rVV10 gives SbS₂ (C2/m) a largest normal-mode wavenumber at the simulation cell's Brillouin-zone center of 438.1 cm-1. DFT-r2SCAN gives ordered Ba₀.₅Sr₀.₅F (C2/m) a largest normal-mode wavenumber at the simulation cell's Brillouin-zone center of 282.5 cm-1. revPBE0+SOC gives Lu₂BiSbO₈ (C2) a largest normal-mode wavenumber at the simulation cell's Brillouin-zone center of 719.8 cm-1. DFT-PBEsol predicts that Cs₂CaCl₄ (I4/mmm) has a largest normal-mode wavenumber at the simulation cell's Brillouin-zone center of 281.4 cm-1.